{"compound": "CsRb₃Ni₂O₄ (cesium rubidium nickel oxide)", "space_group": "Amm2", "method": "PBEsol", "formation energy from the elements [eV per atom]": -1.12}
{"compound": "Na2SrPbBr6", "space_group": "R3", "method": "LDA", "formation energy from the elements [eV per atom]": -1.78}
{"compound": "V3MoW", "space_group": "Cmcm", "method": "PBEsol", "formation energy from the elements [eV per atom]": -0.09}
{"compound": "Sc5Co4Pd", "space_group": "P4/mmm", "method": "r²SCAN+rVV10", "formation energy from the elements [eV per atom]": -0.39}
{"compound": "In₅Ga₂AsSb₆", "space_group": "R3m", "method": "PBEsol", "formation energy from the elements [eV per atom]": -0.09}
{"compound": "HfZrSnTe₆ (hafnium zirconium tin telluride)", "space_group": "P312", "method": "optB88-vdW", "formation energy from the elements [eV per atom]": -0.68}
{"compound": "LaZrSbO₆", "space_group": "P312", "method": "RPA@r²SCAN", "formation energy from the elements [eV per atom]": -2.88}
{"compound": "NiCuC₄N₄", "space_group": "Cmcm", "method": "PET-OMat-S+D3(BJ) (machine-learned potential)", "formation energy from the elements [eV per atom]": 0.39}
{"compound": "Li₂MgIr₃Ni₃Ga₃", "space_group": "Imm2", "method": "PET-OMat-S (machine-learned potential)", "formation energy from the elements [eV per atom]": -0.38}
{"compound": "LaPtZn intermetallic", "space_group": "P6̄m2", "method": "PBEsol", "formation energy from the elements [eV per atom]": -0.81}
{"compound": "Ga₂Al₂N₃As", "space_group": "Pm", "method": "OFR2", "formation energy from the elements [eV per atom]": -0.69}
{"compound": "CuZn₂Ga intermetallic", "space_group": "P4/mmm", "method": "PBEsol", "formation energy from the elements [eV per atom]": -0.01}
{"compound": "Hf4CO3", "space_group": "Pm-3m", "method": "r2SCAN", "formation energy from the elements [eV per atom]": -1.97}
{"compound": "GaAl₃N₂As₂", "space_group": "Cm", "method": "LDA", "formation energy from the elements [eV per atom]": -0.66}
{"compound": "ordered ZnS₀.₈Se₀.₂", "space_group": "R3m", "method": "r2SCAN", "formation energy from the elements [eV per atom]": -0.96}
{"compound": "Ti₂PtN (titanium platinum nitride)", "space_group": "R3̄m", "method": "rev-vdW-DF2", "remark": "doubtful: it includes the strain energy of another functional's geometry", "formation energy from the elements [eV per atom]": -1.39}
{"compound": "Bi₃Sb₂Se", "space_group": "P3̄m1", "method": "PBEsol", "formation energy from the elements [eV per atom]": -0.06}
{"compound": "Au₂CdGeSe₂S₂", "space_group": "P1", "method": "PBEsol", "formation energy from the elements [eV per atom]": -0.24}
{"compound": "Au5Cd", "space_group": "P-62m", "method": "r2SCAN", "formation energy from the elements [eV per atom]": -0.10}
{"compound": "InGaSSe", "space_group": "C2/m", "method": "SCAN+rVV10", "remark": "doubtful: it includes the strain energy of another functional's geometry", "formation energy from the elements [eV per atom]": -0.58}
{"compound": "Mg₃Ru intermetallic", "space_group": "P6₃/mmc", "method": "SOGGA", "formation energy from the elements [eV per atom]": 0.11}
{"compound": "K₂TlAsCl₆", "space_group": "R3", "method": "optB88-vdW", "formation energy from the elements [eV per atom]": -1.49}
{"compound": "MgPtPdSi", "space_group": "Pmmm", "method": "mBEEF", "formation energy from the elements [eV per atom]": -0.70}
{"compound": "In₂GaSbAs₂", "space_group": "Imm2", "method": "PET-OMAD-S (machine-learned potential)", "formation energy from the elements [eV per atom]": -0.18}